DFT results

## rhombohedral ordered Mg$_{0.4}$Cd$_{0.6}$S$_{0.6}$Te$_{0.4}$ (space group No. 160)
PET-OMat-S+D3(BJ) (machine-learned potential) results
E$_{f}$: -0.76 eV atom⁻¹

## trigonal Zn$_{2}$Hg$_{4}$Se$_{5}$Te (space group No. 156), +1% equibiaxial strain in (10-10)
r²SCAN+SOC results
E(ε) − E(0): 1.345 meV atom⁻¹
average in-plane stress (tensile positive): 0.771 GPa

## monoclinic ordered HgS$_{0.4}$Se$_{0.2}$Te$_{0.4}$ (space group No. 12)
PET-OMat-S (machine-learned potential) results
E$_{f}$: 0.01 eV atom⁻¹

## TaW2Ti2 (space group I4/mmm)
r2SCAN results
mass density: 12.85 g/cm^3
average distance from each atom to its closest neighbor: 2.723 angstrom
a: 3.224 angstrom
length of lattice vector c: 16.02 angstrom
average distance from the Ti site to its 8 nearest neighbors: 2.818 angstrom

## hexagonal Nb$_{3}$CoAl$_{3}$Ge$_{2}$ (space group No. 189)
r²SCAN+rVV10 results
cell volume per atom: 15.0 Å^3/atom

## monoclinic ordered Zn$_{1.5}$Cd$_{0.5}$OS (space group No. 5), +3% equibiaxial strain in (001)
HSE03 results
cell volume per atom: 17.0 Å^3/atom

## orthorhombic tin(IV) oxide (space group No. 61)
r2SCAN results
remark: without LO-TO splitting
highest optical phonon frequency at Γ: 766 1/cm
measured: SnO2 (rutile, P42/mnm): highest zone-centre phonon 776 cm⁻¹ (single crystal, B2g, Raman)

## Mn6InGaC2 (space group Fm-3m)
PBEsol results
cell volume per atom: 11.1 Å^3/atom

## cubic KLiGeCl$_{6}$ (space group No. 216)
PBEsol results
remark: without LO-TO splitting
highest optical phonon frequency at Γ: 325 1/cm

## cubic MnRh$_{2}$Ga (space group No. 225), uniaxially strained by +0.75% along [001]
r2SCAN results
electronic density of states near the Fermi level (within about 0.2 eV): 0.585 states/eV per atom
mean carrier speed at the Fermi energy: 3.203 10⁵ m/s
spin polarisation near the Fermi level: 61.93 %
maximum local spin moment: 3.856 Bohr magnetons
E(ε) − E(0): 0.417 meV atom⁻¹
uniaxial stress (tension positive): 1.333 GPa

## tetragonal TaNb$_{2}$Mo$_{3}$ (space group No. 123), with the lattice vectors of TaW$_{2}$Mo$_{3}$
PBEsol results
phonon contribution to the basal-plane electrical resistivity at 300 K: 3.837 uOhm cm
phonon-limited resistivity along the c axis at 300 K: 4.607 uOhm cm
EPC constant λ: 0.267
electronic mean free path at T = 300 K: 16.73 nm

## 27R-carborundum (space group No. 160), +1.6% equibiaxial strain in (0001)
HSE06 results
calculated E$_{g}$ (direct): 4.158 eV
measured: unstrained SiC (3C, F-43m): smallest direct gap 6.0 eV (298 K)

## tetragonal AgCuNiSnTe$_{4}$ (space group No. 82)
PBEsol results
lowest zone-center optical phonon frequency (negative if imaginary): 44.98 1/cm

## ZrIrCoAl (space group F-43m), +1.2% biaxial strain in the (001) plane
PBEsol results
cell volume per atom: 14.9 Å^3/atom

## VCuSe2 (space group P63mc)
PBEsol results
G$_{VRH}$: 49.94 GPa
Hill Young's modulus E$_{H}$: 129.5 GPa
elastic tensor component C$_{11}$: 150.2 GPa
elastic tensor component C$_{12}$: 52.60 GPa
elastic tensor component C$_{13}$: 88.16 GPa
elastic tensor component C$_{33}$: 246.8 GPa

## rhombohedral KMg$_{4}$Sb$_{3}$ (space group No. 166)
PBEsol results
hole effective mass (harmonic mean over directions): 0.258 mₑ
G$_{VRH}$: 19.01 GPa
Hill Young's modulus E$_{H}$: 46.88 GPa
elastic tensor component C$_{11}$: 65.89 GPa
elastic tensor component C$_{12}$: 25.09 GPa

## orthorhombic Mo$_{2}$Ru$_{2}$CoIrSi$_{6}$ (space group No. 42), applied [010]–[001] shear of +1.2%
r2SCAN results
electronic density of states near the Fermi level (within about 0.4 eV): 0.422 states/eV per atom
E(ε) − E(0): 0.191 meV atom⁻¹
shear component of the stress tensor: 0.345 GPa

## tetragonal Co$_{2}$Pd$_{5}$Pt (space group No. 139)
r2SCAN results
mass density: 12.27 g/cm^3
average distance from each atom to its closest neighbor: 2.701 angstrom
a: 5.402 angstrom
length of lattice vector c: 7.840 angstrom
average distance between Pt and its 12 nearest neighbours: 2.725 angstrom
average distance between Pd and its 12 nearest neighbours: 2.725 angstrom

## wurtzite-derived Zn$_{2}$PN$_{3}$
MN12-SX results
calculated E$_{g}$ (direct): 4.801 eV

## γ-indium(II) selenide, uniaxially strained by +1.5% along [1-100]
rev-vdW-DF2 results
remark: doubtful: the gap is so narrow that the bands may be crossed or inverted
calculated E$_{g}$ (direct): 0.083 eV
measured: unstrained InSe (rhombohedral, R3m): smallest direct gap 1.35 eV

## V3ZnCu (space group I4mm)
PET-OMat-S (machine-learned potential) results
bulk modulus K: 147 GPa

## tetragonal CoPdNi$_{2}$ (space group No. 123)
HISS results
remark: doubtful: it relaxed to a cell whose proportions differ from the given one's by over 8%; without LO-TO splitting
highest optical phonon frequency at Γ: 255 1/cm

## Sc3AlN4 (space group Pm-3m), -0.75% uniaxial strain along [001]
r2SCAN results
cell volume per atom: 10.8 Å^3/atom

## cubic ZrCuGa (space group No. 216)
r2SCAN results
electronic density of states near the Fermi level (within about 0.2 eV): 0.070 states/eV per atom

## ringwoodite (dimagnesium silicate), -2.4% equibiaxial strain in (001)
MACE-MPA-0+D3(BJ) (machine-learned potential) results
E(ε) − E(0): 12.87 meV atom⁻¹
average in-plane stress (tensile positive): -9.520 GPa

## trigonal ordered Hg$_{0.375}$Zn$_{0.625}$S$_{0.625}$Se$_{0.375}$ (space group No. 156), +1.2% equibiaxial strain in (0001)
PET-OMAD-S (machine-learned potential) results
cell volume per atom: 22.9 Å^3/atom

## trigonal Cs$_{2}$LaAgI$_{6}$ (space group No. 164)
PET-MAD-S 1.6 (machine-learned potential) results
remark: without LO-TO splitting
highest optical phonon frequency at Γ: 144 1/cm

## rhombohedral ordered GaAs$_{0.8}$Sb$_{0.2}$ (space group No. 160), under 3 GPa pressure
HSE06 results
calculated VBM–CBM gap: 0.64 eV

## hexagonal LaAuZn (space group No. 187)
PET-OMat-S (machine-learned potential) results
cell volume per atom: 23.6 Å^3/atom

## tetragonal Mo$_{2}$IrSi$_{3}$ (space group No. 123)
MACE-MPA-0 (machine-learned potential) results
bulk modulus K: 218 GPa

## rhombohedral La$_{2}$PtTe (space group No. 166)
PBEsol results
electronic density of states near the Fermi level (within about 0.2 eV): 0.564 states/eV per atom
mean carrier speed at the Fermi energy: 3.000 10⁵ m/s
G$_{VRH}$: 26.17 GPa
Hill Young's modulus E$_{H}$: 69.29 GPa
elastic tensor component C$_{11}$: 97.06 GPa
elastic tensor component C$_{12}$: 42.09 GPa

## tetragonal CaB$_{2}$C$_{2}$ (space group No. 140)
SG4 results
cell volume per atom: 10.3 Å^3/atom